Computed values

Within G₀W₀@r2SCAN, ZnGa2S4 (P-42m) is found to have a calculated band gap by G0W0 of 3.71 eV.
Within r2SCANh, YSc17Ir6O36 (P1) is found to have a calculated band gap of 3.46 eV.
Within HSE06, as a correction to r2SCAN+rVV10, PbSn4Te5(10-110) (R-3m) is found to have an ionisation energy by HSE06 of 4.07 eV and an electron affinity by HSE06 of 3.71 eV.
BaY2ZnO5 (Pnma) was studied in HSE06, where its calculated least direct gap equals 4.72 eV.
Within r2SCAN, Zr4NiP (I422) is found to have a mean surface energy of the equilibrium shape of 1.88 J/m², a flatness of the equilibrium shape of 1.02, an elongation of the equilibrium shape of 1, a sphericity of the equilibrium shape of 0.97 and a formation energy of a 5 nm particle of -0.480 eV per atom.
HfTaAs (Pnma) was studied in r2SCAN, where its density equals 13.51 g/cm³, its energy above competing phases equals -24 meV/atom, its cohesive energy equals 6.52 eV/atom and its states at Fermi level equals 0.46 per eV per atom.
Within r2SCAN, IrCuB (Fdd2) is found to have a bulk modulus of 202 GPa.
Within PBEsol, Sc2TiCo5B2 (P4/mbm) is found to have a mean surface energy of the equilibrium shape of 2.79 J/m², a flatness of the equilibrium shape of 1.084, an elongation of the equilibrium shape of 1, a sphericity of the equilibrium shape of 0.97 and a formation energy of a 5 nm particle of -0.367 eV per atom.
Within r2SCAN, Tb3Cu4Ge4 (Immm) is found to have a formation energy of -0.70 eV/atom.
InNb3O9 (P2_1/m) was studied in r2SCAN+rVV10, where its shear modulus equals 42 GPa and its Young's modulus equals 116 GPa.
Ti2GeSi3 (Pmmn) was studied in r2SCAN, where its volume equals 14.7 Å³/atom.
BaAgBi(0001) (P6_3/mmc) was studied in r2SCAN, where its work function equals 1.34 eV.
Within r2SCAN+rVV10, against HSE06's band edges, Ni at an interstitial site in Ba2SiTe4 (P2_1/m) is found to have a defect's donor level, below the conduction-band bottom of 1.29 eV and a defect's deepest level, from the nearer band edge of 0.48 eV.
Within r2SCAN, Mn5Co6Ga (Cmmm) is found to have a spin polarisation of the current, negative for the minority spin of 97 %, a lowest plasma frequency of any direction of 2.70 eV, a highest plasma frequency of any direction of 3.07 eV, a resistivity times mean free path of 17.0 10⁻¹⁶ Ω m², a resistivity times mean free path, along the best axis of 14.7 10⁻¹⁶ Ω m² and a resistivity times mean free path, along the worst axis of 19.4 10⁻¹⁶ Ω m².
Within r2SCAN, La3Pd2Cu9(123) (Immm) (remark: on (123), S next to Cu and La, H to Cu, La and Pd) is found to have an energy of H2S's fragments side by side in r2SCAN of -1.80 eV.
Within r2SCAN, Tm3Ni6Si2 (Im-3m) is found to have a shear modulus of 80 GPa and a Young's modulus of 201 GPa.